Calculated properties

formula & case & theory & remark & quadrupole coupling C_Q of ⁷¹Ga [MHz] & field-gradient asymmetry η \\
\hline
amorphous InGaZnO4 & Ga atom (bonded to 4 O; 3.57 Å from the defect) at an O vacancy holding two H (charge +2; as one H on metal and a hydroxyl; the missing O was bonded to 3 In and 1 Zn; nearest metals In at 1.8 Å, Zn at 2.0 Å, In at 2.4 Å, In at 2.6 Å and Ga at 3.5 Å) & r2SCAN & such values missed their lab check; a learned potential made the glass; includes a lasting rearrangement of the glass & -12.9 & 0.35 \\